First-principles data

When NbMoSi2C4 (P3m1) is calculated with DFT (LDA), the volume is 12 Å³/atom.
We ran SCAN on In2Al3As4P (I-4m2) (remark: doubtful: it includes the strain energy of another functional's geometry) and found that its energy of formation is -0.5 eV/atom.
We ran DFT-r2SCAN on La4Cu4O4SSe3 (P4mm) (-0.8% uniaxial strain along [110]) and found that its lattice constant a is 5.694 Å, its lattice constant c is 8.767 Å, its density is 6.677 g/cm³, its mean distance to the nearest neighbour is 2.391 Å, its shortest distance from La to its first shell of neighbours is 2.359 Å and its longest distance from La to its first shell of neighbours is 2.378 Å.
We ran DFT-HSE06 on Cu3AsTe4 (Pmn21) and found that its density of states within about 0.4 eV of the Fermi level is 0.219 states/eV per atom.
When Li4Sc2Al2Se3S5 (P1) is calculated with ωB97X, the computed smallest direct gap is 8.406 eV.
When Li5AsO5 (C2/m) is calculated with PBEsol+D3(BJ), the computed band gap is 3.0 eV.
When Pd5Cu3 (P4/mmm) (on the lattice of Au5Cu3) is calculated with MACE-MPA-0 (machine-learned potential), the elastic constant C44 is 56.41 GPa, the Poisson's ratio (Hill average) is 0.324, the longitudinal speed of sound in a polycrystal is 3.586 km/s, the transverse speed of sound in a polycrystal is 1.829 km/s and the elastic Debye temperature is 242.8 K.
We ran rev-vdW-DF2 on Fe2AsTe (P63/mmc) and found that its computed band gap is 0.0 eV.